Computed values

antiperovskite CdNNi₃, u: 5.3, double counting: fixed, kelvin: 600 by PBEsol+DMFT at 600 K with U = 5.3 eV and a fixed double counting, paramagnetic -> DMFT bandgap E_g in the PM phase 0.0 eV, effective mass enhancement from dynamical mean-field theory 1.20, γ_DMFT per f.u. 9.6 mJ/(mol K²), largest dynamically screened local magnetic moment along a single axis in the paramagnetic phase (DMFT) 0.10 μB, highest DMFT-calculated instantaneous local moment along the quantization axis 1.00 μB
NbNi₂Se₃ (P2₁/m) by r2SCAN+DMFT at 600 K with a fixed double counting, paramagnetic -> DMFT bandgap E_g in the PM phase 0.0 eV, effective mass enhancement from dynamical mean-field theory 1.42, DMFT local moment μ_loc (instantaneous) 1.684 μB, DMFT persistent local moment 0.19 μB
B₃CoMn (Cmcm) by r2SCAN+DMFT at 600 K with a fixed double counting, paramagnetic -> DMFT bandgap E_g in the PM phase 0.0 eV, highest DMFT-calculated instantaneous local moment along the quantization axis 2.26 μB, largest dynamically screened local magnetic moment along a single axis in the paramagnetic phase (DMFT) 1.41 μB
Ni₃P₂Zr (C2/m) by PBEsol+DMFT at 600 K with a fixed double counting, paramagnetic -> DMFT bandgap E_g in the PM phase 0.0 eV, effective mass enhancement from dynamical mean-field theory 1.20, γ_DMFT per f.u. 8.1 mJ/(mol K²), highest DMFT-calculated instantaneous local moment along the quantization axis 0.99 μB, largest dynamically screened local magnetic moment along a single axis in the paramagnetic phase (DMFT) 0.07 μB
Ni₃Si (trinickel silicide) (Pm3̄m) by PBEsol+DMFT at 600 K with a fixed double counting, paramagnetic -> DMFT bandgap E_g in the PM phase 0.0 eV, effective mass enhancement from dynamical mean-field theory 1.49, γ_DMFT per f.u. 7.2 mJ/(mol K²), highest DMFT-calculated instantaneous local moment along the quantization axis 1.00 μB, largest dynamically screened local magnetic moment along a single axis in the paramagnetic phase (DMFT) 0.07 μB; vs lab value: band gap 0 eV (metallic, no gap)
CeCrN₂ (Pnma), double counting: following, bands: pbesol, kelvin: 600 by PBEsol+DMFT at 600 K with no 4f levels on trivalent Ce, paramagnetic -> DMFT bandgap E_g in the PM phase 0.0 eV, largest dynamically screened local magnetic moment along a single axis in the paramagnetic phase (DMFT) 2.01 μB, highest DMFT-calculated instantaneous local moment along the quantization axis 2.616 μB
C₄Ti₃W (I4/mmm) by r2SCAN+DMFT at 600 K with a fixed double counting, paramagnetic -> DMFT bandgap E_g in the PM phase 0.0 eV, effective mass enhancement from dynamical mean-field theory 1.05, γ_DMFT per f.u. 5.4 mJ/(mol K²), highest DMFT-calculated instantaneous local moment along the quantization axis 1.48 μB, largest dynamically screened local magnetic moment along a single axis in the paramagnetic phase (DMFT) 0.00 μB
BaLa2Fe2O7 (I4/mmm), double counting: following, bands: pbesol, kelvin: 600 by PBEsol+DMFT at 600 K, paramagnetic -> DMFT bandgap E_g in the PM phase 1.7 eV, largest dynamically screened local magnetic moment along a single axis in the paramagnetic phase (DMFT) 4.64 μB, highest DMFT-calculated instantaneous local moment along the quantization axis 4.672 μB
Sc3PtGe3 (C2/m) by PBEsol+DMFT at 600 K with a fixed double counting, paramagnetic -> DMFT bandgap E_g in the PM phase 0.0 eV, effective mass enhancement from dynamical mean-field theory 1.00, γ_DMFT per f.u. 7.8 mJ/(mol K²), highest DMFT-calculated instantaneous local moment along the quantization axis 0.91 μB, largest dynamically screened local magnetic moment along a single axis in the paramagnetic phase (DMFT) 0.00 μB
C₃Ti₂Zr₂ (C2/m) by PBEsol+DMFT at 600 K with a fixed double counting, paramagnetic -> DMFT bandgap E_g in the PM phase 0.0 eV, effective mass enhancement from dynamical mean-field theory 1.10, γ_DMFT per f.u. 7.4 mJ/(mol K²), highest DMFT-calculated instantaneous local moment along the quantization axis 1.52 μB, largest dynamically screened local magnetic moment along a single axis in the paramagnetic phase (DMFT) 0.10 μB
Ir3Si2 (P-6m2), double counting: fixed, bands: r2scan, kelvin: 600 by r2SCAN+DMFT at 600 K with a fixed double counting, paramagnetic -> DMFT bandgap E_g in the PM phase 0.0 eV, effective mass enhancement from dynamical mean-field theory 1.11, γ_DMFT per f.u. 8.8 mJ/(mol K²), DMFT persistent local moment 0.08 μB, DMFT local moment μ_loc (instantaneous) 1.278 μB
L10 FePd (P4/mmm), double counting: fixed, kelvin: 600 by r2SCAN+DMFT at 600 K with a fixed double counting, paramagnetic -> DMFT bandgap E_g in the PM phase 0.0 eV, largest dynamically screened local magnetic moment along a single axis in the paramagnetic phase (DMFT) 2.71 μB, highest DMFT-calculated instantaneous local moment along the quantization axis 2.88 μB